Q: What does LAK on r2SCAN geometries give for ZnTe (F-43m) with I on 1.56% of the Te sites (2.8×10²⁰ cm⁻³) (periodic array of neutral dopants, at the undoped r2SCAN+rVV10 lattice, no spin-orbit coupling) (remark: not checked against measurements)?
A: The CBM-referenced L-valley energy of the dopant-free host is 0.255 eV and the change in L-valley energy upon doping, measured from the conduction band edge is 0.010 eV.

Q: What does transition-state theory on PBEsol give for a single Zn adatom at a close-packed step of Nb(110) (remark: the same calculation in r2SCAN+rVV10 missed its lab check on barriers; the prefactor is assumed, and may be tenfold off)?
A: The single-path rate of adatom descent at the step via atomic exchange at 25 °C is 0.17 s⁻¹, the single-path rate of adatom descent at the step via atomic exchange at 100 °C is 67 s⁻¹, the single-path rate of adatom descent at the step via atomic exchange at 250 °C is 62000 s⁻¹ and the single-path rate of adatom descent at the step via atomic exchange at 400 °C is 2.7e+06 s⁻¹.

Task: estimate the PBEsol on HSE06 geometries result for O-site Cl complexed with Zr-site Ge (Cl_{O}–Ge_{Zr}) in monoclinic zirconium(IV) oxide (charge state 0, total spin 1/2, O site with CN = 3 (avg. O–Zr 2.09 Å), point group ≈ C1) (remark: this charge is never the stable one).
Answer: spin population summed over all Cl atoms 0.09 electrons, spin population summed over all Ge atoms 0.38 electrons, spin population summed over all O atoms 0.41 electrons and spin population summed over all Zr atoms 0.11 electrons

Q: What does LDA give for polar orthorhombic (Pca21) Hf0.5Zr0.5O2 with Sn on 6.25% of the cation sites (epitaxial constraint: polar phase (001), biaxial strain 0%, orientation of lowest energy for this phase, 1 SQS, Hf15Zr15Sn2O64) (remark: not checked against measurements)?
A: The computed E_g (counting any defect levels) is 3.70 eV.

Q: What does PBEsol on HSE06 geometries give for interstitial H (charge +1; 1.4 Å into the amorphous SiO2 from the interface; nearest its centre are H at 0.0 Å, O at 1.0 Å and O at 1.8 Å) in a stack of Si(111) with an overlayer of SiO2 (remark: atoms' shifts narrowly missed their lab check; one small model of the interface)?
A: The defect-induced O 1s BE shift in the initial-state approximation (one atom, 2.9 Å from the defect center) is 0.58 eV, the defect-induced Si 2p BE shift in the initial-state approximation (one atom, 3.0 Å from the defect center) is 0.73 eV, the defect-induced O 1s BE shift in the initial-state approximation (one atom, 3.2 Å from the defect center) is 1.00 eV, the defect-induced O 1s BE shift in the initial-state approximation (one atom, 3.4 Å from the defect center) is 0.89 eV, the defect-induced Si 2p BE shift in the initial-state approximation (one atom, 3.5 Å from the defect center) is 0.52 eV and the defect-induced Si 2p BE shift in the initial-state approximation (one atom, 3.6 Å from the defect center) is 0.43 eV.

Q: What does TASK on r2SCAN geometries give for Ga-site-doped InGaZnO4 (R3m, Sb/(Sb + Ga) = 6.25 at.%, N_Sb = 7.7×10²⁰ cm⁻³) (Ga and Zn on distinct layers, neutral supercell dopants, host r2SCAN lattice constants, 3m site symmetry, SOC neglected) (remark: not checked against measurements; another form is close in energy, and other methods may prefer it)?
A: The doped-to-undoped conduction band velocity ratio at the filling level for one electron per dopant, corrected for supercell band folding is 0.92, the spectral weight retained by the unfolded CB at the energy that one electron per dopant would fill it to is 82 %, the fraction of conduction-band weight on antimony at the level one electron per dopant would fill to is 2.8 % and the host CB weight on the substitution site before doping (at E_F for one electron per dopant) is 1.1 %.

Task: estimate the PBEsol ΔSCF on r2SCAN geometries result for an O atom (bonded to 2 Al at 1.72 to 1.88 Å and 1 Y at 2.17 Å; bonded to the added Y; 3.4 Å into the amorphous Al2O3 from the electrode's outer plane) at Y on Al's site (2.4 Å into the amorphous Al2O3 from the electrode's outer plane) in a stack of amorphous Al2O3 between Mo(110) electrodes with 6.2 more O per nm² (remark: atoms' shifts narrowly missed their lab check; one small model of the interface; the stack has a lower, rebuilt form; the shift's zero is unsure by a few tenths of an eV).
Answer: ΔE_B(O 1s) relative to the mean E_B 3 to 5.5 Å from the metal in amorphous Al2O3 without the defect -0.96 eV, initial-state term of ΔE_B(O 1s) relative to the mean E_B at 3–5.5 Å from the metal in defect-free amorphous Al2O3 -0.75 eV and core-hole screening contribution to the O 1s binding energy shift, referenced to the average over sites 3–5.5 Å from the metal in defect-free a-Al2O3 -0.21 eV

Task: estimate the GGA-PBEsol result for a (111)-stacked superlattice of perovskite-structured CaTiO3 and CaHfO3 (repeat unit of 3 + 1 cation layers, cell fully relaxed in P21/c, pseudocubic a, b, c from shortest to longest, fixed-cell monodomain response at 0 K) (remark: the same calculation in r2SCAN+rVV10 missed its lab check; r2SCAN+rVV10 overestimates undoped CaTiO3's permittivity).
Answer: orientationally averaged static dielectric constant 138, static dielectric constant perpendicular to the layers 107, total (electronic + ionic) dielectric constant along a 126, static permittivity in the b direction 144 and static ε_r along c 144

Q: What does LAK on r2SCAN geometries give for a Ga atom (neighbours O at 1.80, 1.81 and 1.86 Å; nearest metal Ga at 2.62 Å; 1.92 Å from the defect) with the most spin in its sphere at an O vacancy holding one H (charge 0; as H on metal; the missing O was bonded to 2 Ga and 1 Zn; nearest metals Ga at 1.6 Å, Ga at 1.9 Å, Zn at 2.3 Å, Ga at 3.0 Å and Ga at 3.3 Å) in non-crystalline Ga-Zn oxide of metal composition Ga:Zn = 5:1 (remark: not checked against measurements; a learned potential made the glass; the isotropic part lacks core polarization; this form is never the stable one in HSE06)?
A: The ⁶⁹Ga Fermi-contact hyperfine constant is 1472 MHz, the ⁶⁹Ga principal hyperfine coupling (smallest in magnitude) is 1397 MHz, the ⁶⁹Ga HFC tensor principal value of intermediate magnitude is 1400 MHz and the principal ⁶⁹Ga HFCC (largest in magnitude) is 1619 MHz.

Task: estimate the r²SCAN result for polar orthorhombic (Pca21) HfO2 with Ca on 3.12% of the cation sites and Mo on 3.12% of the cation sites (zero pressure, one Hf30CaMoO64 SQS) (remark: not checked against measurements).
Answer: unit-cell parameter a 5.256 angstrom, lattice parameter b 5.035 angstrom and lattice constant c 5.067 angstrom

Task: estimate the GGA-PBEsol result for Cu substituting for Si at the coincidence interface of Si-terminated CoSi2(111) with N-terminated wurtzite AlN(000-1) (one solute atom per 1.10 nm², matched at 9:13 surface cells, rotated by 13.9°, AlN strained by 0.7% and 0.7%) (remark: the same calculation in r2SCAN missed its lab check; an idealized interface, with no sites tried inside the AlN; the conductor would break within itself first; includes a transfer of charge that parted faces wouldn't have).
Answer: free-surface minus interface segregation energy per solute atom (Rice-Wang, negative = embrittling), with the solute on the AlN fracture surface 0.62 eV

Task: estimate the r²SCAN result for a Zn atom (neighbours O at 1.92, 2.00 and 2.06 Å; H at 1.64 Å; nearest metal Zn at 2.98 Å; 1.64 Å from the defect) at an O vacancy holding one H (charge -1; as H on metal; the missing O was bonded to 2 In and 2 Zn; nearest metals In at 1.7 Å, In at 2.1 Å, Zn at 2.3 Å, Zn at 2.3 Å and In at 3.2 Å) in amorphous In-Ga-Zn oxide (In:Ga:Zn = 4:2:3) (remark: not checked against measurements; a learned potential made the glass; metals trap two of the electrons, and in HSE06 such forms are almost never as stable as charge +1; without the cell's charged background, about 0.2 eV higher per unit of positive charge; with the core hole its sign may differ).
Answer: initial-state chemical shift of the Zn 1s binding energy from its mean in the defect-free film 0.36 eV and Zn 1s binding energy shift in the initial-state approximation, relative to the same atom without the defect 0.05 eV